| formula | symmetry | case | functional | remark | result |
|---|---|---|---|---|---|
| YZn6Ga2 | #123 | neutral v_Y center, supercell size: 36 atoms | r2SCAN+rVV10 | doubtful | density of states within about 0.4 eV of the Fermi level 0.242 states/eV per atom |
| BaMg2AuAg | #107 | K_Ba center, 1-in-5 replacement | GGA-PBEsol | - | substitution energy 1.3 eV |
| Pb3SnS4 | #38 | Br_S center (next to 3 Pb and 2 Sn), 1-in-12 replacement | HSE | - | computed widest gap near the Fermi level 1.235 eV; computed gap between filled and empty levels 0.000 eV |
| ZrSSe | #10 | sheet, 4 layers thick | r2SCAN+rVV10 | - | electron affinity 5.4 eV |
| V5Al4 | #139 | Ta_V center (next to 6 Al and 6 V), 1-in-15 replacement | GGA-PBEsol | - | density of states within about 0.4 eV of the Fermi level 0.684 states/eV per atom |
| Sc4Sb2AsTe | #10 | Co_As center, 1-in-4 replacement | GGA-PBEsol | - | substitution energy 4.0 eV |
| Hf3AlCN | #164 | neutral v_Hf center (next to 6 C), supercell size: 48 atoms | r²SCAN | - | density of states within about 0.4 eV of the Fermi level 0.346 states/eV per atom |
| Sc3Ir2Sn | #123 | (101) facet, 9.0-Å-thick slab | PET-OMat-S (machine-learned potential) | - | surface energy 1.4 J/m² |
| Y3Cu4Zn2 | #12 | (110) facet, 11.6-Å-thick slab | LDA | - | density of states within about 0.2 eV of the Fermi level 0.759 states/eV per atom |
| LaPdIn2 | - | (001) film, around 11 angstroms thick, outermost indium swapped out for zinc | HSE | - | work function 3.8 eV |
| CsCdAs | #129 | (100) facet, 9.2-Å-thick slab | r²SCAN | - | surface energy 0.4 J/m² |
| Ta2Mo3S10 | - | neutral S_Mo center (site 3 of 3) in a sheet, supercell size: 30 atoms | GGA-PBEsol | doubtful: it relaxed to a cell whose proportions differ from the given one's by over 8% | work function 5.7 eV |